| Crystal | Symmetry | System | Theory | Conduction-band effective mass [m₀] |
|---|---|---|---|---|
| trigonal AlGaBN3 | P3m1, #156 | at 5 GPa | DFT (PBE) | 0.41 |
| Ba2TiPbO6 | Amm2 | +3.6% biaxial strain in the (100) plane | DFT (PBEsol) | 0.71 |
| β-zinc pyrophosphate | C2/m, #12 | - | DFT (PBE) | 0.41 |
| orthorhombic Li3TaO4 (lithium orthotantalate) | Pmn2_1, #31 | - | DFT (PBE) | 0.69 |